| crystal | space group | system | theory | remark | result |
|---|---|---|---|---|---|
| TiI adsorbed on Si-terminated TiSi(210) (axes b < c < a) | - | - | rev-vdW-DF2 | this method missed its lab check | formation energy relative to Ti(s), HI(g) and H2(g) -1.48 eV |
| sapphire (alumina) | - | N_{O}-H_{i}, charge +1, spin 1/2, about C1 symmetry, nucleus: Al with 5 O at 1.83 to 1.94 Å, 1 N at 1.93 Å and 1 H at 2.06 Å, 1.93 Å from the atom with the most spin | HSE06 | the isotropic part lacks core polarization | smallest-magnitude principal value of the ²⁷Al hyperfine tensor -14.4 MHz; principal ²⁷Al hyperfine coupling of second-largest magnitude -19.8 MHz; ²⁷Al principal hyperfine constant A_ii (largest in magnitude) -20.1 MHz |
| amorphous InGaZnO4 of low density (4.75 g/cm³) | - | O atom (bonded to 2 Ga and 1 Zn; 2.92 Å from the defect) at interstitial H (charge -1; as a hydroxyl; nearest metals Ga at 2.4 Å, Zn at 2.6 Å, In at 2.6 Å, Ga at 3.0 Å and Ga at 3.1 Å) | LAK on r2SCAN geometries | such values missed their lab check; a learned potential made the glass; metals trap two of the electrons, and in HSE06 such forms are almost never as stable as charge +1; includes a lasting rearrangement of the glass | nuclear quadrupole coupling constant C_Q of ¹⁷O 3.72 MHz |
| AlN with 41.7% cation-site Sc doping in the layered-hexagonal (h-BN-type) phase, layers held planar | - | unstressed, disorder represented by a single Al28Sc20N48 quasirandom cell | PBEsol | the same calculation in HSE06 missed its lab check | theoretical VBM–CBM gap (counting any defect levels) 1.28 eV |
| tantalum (Ta) | No. 229 | freestanding 0.44-nm-diameter nanowire oriented along the [110] direction, 4 atoms per unit cell, T = 300 K, transport along the wire axis | RPBE on rescaled r2SCAN geometries | not checked against measurements; run without spin, though it may be magnetic | ballistic electrical conductance for a chemical potential shift of -0.2 eV 3.91 G₀; ballistic electrical conductance for a chemical potential shift of -0.1 eV 3.99 G₀; ballistic electrical conductance for a chemical potential shift of +0.1 eV 3.79 G₀; ballistic electrical conductance for a chemical potential shift of +0.2 eV 3.93 G₀ |
| iridium (Ir) | No. 225 | freestanding 0.45-nm-diameter nanowire oriented along the [110] direction, 3 atoms/cell | RPBE on rescaled r2SCAN geometries | this method missed its lab check on elements' work functions; the relaxation wasn't fully converged | work function 4.93 eV |
| the gas-phase ligand exchange MoF6 + AlI3 → MoF5I + AlFI2 | - | - | CCSD(T)//ωB97X-D3(BJ) | not checked against measurements | ΔH_r(T = 298 K) -5.9 kJ/mol |
| a free-standing (110) film of 9 cation layers cut from rock salt (Fm-3m) ZnO | - | bare | one-shot HSE06 on r2SCAN+rVV10 orbitals and geometries | not checked against measurements; the k-mesh can miss a band edge | mean ionization potential (IP) of the top and bottom surfaces 6.24 eV; E_vac − E_CBM averaged over both faces 4.50 eV; theoretical VBM–CBM gap (counting any surface states) 1.73 eV |
| gas-phase electron–P(O)H2 collision process yielding the P(O)H⁺ fragment ion, a neutral H atom and 2 free electrons | - | - | B2GP-PLYP-D3(BJ)//ωB97X-D3(BJ) | not checked against measurements | thermodynamic energy threshold E_thr at 0 K 12.36 eV |
| aqueous conversion of [Fe(C10H12N2O8)(H2O)]⁻ (pentagonal bipyramidal, sextet, ligand bound by 2 amine N and 4 carboxyl O) to [Fe(C10H12N2O8)]⁻ (octahedral, sextet, ligand bound by 2 amine N and 4 carboxyl O) | - | balanced by liquid water; ligand, in any protonation state: ethylenediaminetetraacetate | PBE0-D3(BJ)/SMD//B3LYP-D4 with no outer waters | not checked against measurements; a ligand is largely a radical, so the oxidation state is only formal | ΔG°(25 °C) -12.0 kJ/mol |
| gaseous B(vinyl) | - | name: vinylboron | binary-encounter-Bethe (BEB) theory on Hartree-Fock orbitals with an ωB97M-V threshold | not checked against measurements | total electron-impact ionization cross section at 70 eV 7.00 Å²; total electron-impact ionization cross section at 100 eV 6.67 Å²; total electron-impact ionization cross section at 200 eV 5.14 Å²; total electron-impact ionization cross section at 500 eV 2.95 Å²; total electron-impact ionization cross section at 1000 eV 1.78 Å² |
| a rearranged form of hydroxylated hexagonal La2O3(0001), with OH, after replacing 7.5 OH per nm² by Br | - | 1.20 nm² cell | r2SCAN+rVV10 | a rebuilt layer, which a real surface needn't reach | number of broken back bonds per cell 12 |